1. pristine iridium (111) substrate, surface Ir atom (bonded to 9 Ir, and to Si of the adsorbate; 0.1 Å above the adsorbate-free surface's top heavy atom; one of 3 alike) beside reacted SiCl2 (split into ClSi (on Ir) and Cl (on Ir)), θ = 0.98 nm⁻²: PBEsol ΔSCF on r²SCAN+rVV10 geometries (remark: its lab check passed, but had no case like this; other products may be lower) Ir 4f7/2 XPS peak position on a Fermi-referenced binding-energy scale calibrated with one measured line 60.39 eV, EB(Ir 4f7/2) − EB(substrate Ir 4f7/2) -0.41 eV